We ran r2SCAN with half a core hole on an O atom (neighbours Zn at 1.94 Å (which has 4 O), Zn at 1.95 Å (4 O), Zn at 2.06 Å (5 O), In at 2.51 Å (6 O); 3.32 Å from the defect) at an O vacancy (charge 0; the missing O was bonded to 2 In and 2 Zn; nearest metals In at 1.7 Å, Zn at 1.8 Å, In at 2.4 Å, Ga at 3.0 Å and Zn at 3.5 Å) in amorphous form of InGaZnO<sub>4</sub> (1 eV smearing, energy calibration from the experimental ZnO peak position) (remark: not checked against measurements; a learned potential made the glass; includes a lasting rearrangement of the glass) and found that its peak cross-section of the O K-edge absorption (1st of 4 peaks) is 0.78 Mb, its peak cross-section of the O K-edge absorption (2nd of 4 peaks) is 0.79 Mb, its peak cross-section of the O K-edge absorption (3rd of 4 peaks) is 1.15 Mb and its peak cross-section of the O K-edge absorption (4th of 4 peaks) is 0.67 Mb.